Nb6FeBa8O24 (C2/m)
functional: r²SCAN+U
mean Bader charge on barium atoms: 1.60 e
mean Bader charge on iron atoms: 1.52 e
mean Bader charge on niobium atoms: 2.79 e
mean Bader charge on oxygen atoms: -1.30 e

PdRhLaGe2 (P4/nmm)
functional: r²SCAN
mean Bader charge on lanthanum atoms: 1.61 e
mean Bader charge on rhodium atoms: -0.93 e
mean Bader charge on palladium atoms: -0.60 e
mean Bader charge on germanium atoms: -0.04 e

NpFr2O2Br4 (P2_1/c)
functional: r²SCAN+U
mean Bader charge on francium atoms: 0.89 e
mean Bader charge on neptunium atoms: 2.62 e
mean Bader charge on oxygen atoms: -0.89 e
mean Bader charge on bromine atoms: -0.65 e

AuCsBr4 (C2/c)
functional: r²SCAN+rVV10
mean Bader charge on cesium atoms: 0.85 e
mean Bader charge on gold atoms: 0.53 e
mean Bader charge on bromine atoms: -0.34 e

GaZn3Y (I4mm)
functional: r²SCAN
mean Bader charge on yttrium atoms: 1.68 e
mean Bader charge on zinc atoms: -0.33 e
mean Bader charge on gallium atoms: -0.70 e

AgGdRaSe3 (Cmcm)
functional: r²SCAN+rVV10
mean Bader charge on silver atoms: 0.13 e
mean Bader charge on radium atoms: 1.50 e
mean Bader charge on gadolinium atoms: 1.86 e
mean Bader charge on selenium atoms: -1.16 e

TlLaC2O6 (C2/c)
functional: r²SCAN
mean Bader charge on thallium atoms: 0.85 e
mean Bader charge on lanthanum atoms: 2.31 e
mean Bader charge on carbon atoms: 2.36 e
mean Bader charge on oxygen atoms: -1.31 e

AmFr2Br4 (I4/mmm)
functional: r²SCAN+rVV10
mean Bader charge on francium atoms: 0.87 e
mean Bader charge on americium atoms: 1.46 e
mean Bader charge on bromine atoms: -0.80 e

Pd6CaSb (P4/mmm)
functional: r²SCAN
mean Bader charge on calcium atoms: 1.33 e
mean Bader charge on palladium atoms: -0.34 e
mean Bader charge on antimony atoms: 0.73 e

Pt2NbGa (P63/mmc)
functional: r²SCAN
mean Bader charge on platinum atoms: -1.14 e
mean Bader charge on niobium atoms: 1.59 e
mean Bader charge on gallium atoms: 0.68 e

Zn5PdRh2Mg2 (P4/mbm)
functional: r²SCAN
mean Bader charge on magnesium atoms: 1.57 e
mean Bader charge on rhodium atoms: -1.42 e
mean Bader charge on palladium atoms: -0.59 e
mean Bader charge on zinc atoms: 0.06 e

Al4Y3Si2 (P-62m)
functional: r²SCAN
mean Bader charge on yttrium atoms: 1.48 e
mean Bader charge on aluminum atoms: 0.06 e
mean Bader charge on silicon atoms: -2.34 e